Computed values

With HISS, we obtain for tetragonal CaLa₂Pd₂ (101) in #127 (d_slab = 12.7 Å) a calculated band gap Eg of 0.00 eV.

Calculations on hexagonal MgSc₂N in #194 with HSEsol yield a calculated band gap Eg of 0.00 eV.